{"compound": "chromous fluoride", "space_group": "P2_1/c", "system": "(001) slab, t_film = 4.7 Å", "method": "DFT-PBEsol", "magnetic moment per atom [μB/atom]": 1.33}
{"compound": "2H-vanadium(IV) sulfide", "space_group": "P6_3/mmc", "system": "2D form, 4 monolayers", "method": "PBE+D3(BJ)", "magnetic moment per atom [μB/atom]": 0.28}
{"compound": "MnCo2Si", "system": "slab model of the (110) surface, thickness ≈ 8 Å, Ni substituted for the outermost Co", "method": "DFT-r2SCAN", "magnetic moment per atom [μB/atom]": 1.24}
{"compound": "diiron arsenide", "space_group": "P4/nmm", "system": "(001) slab, t_film = 11.5 Å", "method": "DFT-PBEsol", "magnetic moment per atom [μB/atom]": 1.11}